Computed values

Compound & Space group & System & Theory & Lattice parameter along the a axis [angstrom] & Mean dopant–neighbour distance over the 4 closest atoms [angstrom] & Volumetric strain based on volume per atom [%] \\
\hline
half-Heusler TiPtGe & F$\bar{4}$3m & Au$_\text{Ti}$ defect, substituted fraction x = 1/8 & DFT (r2SCAN) & 5.979 & 2.676 & 1.510 \\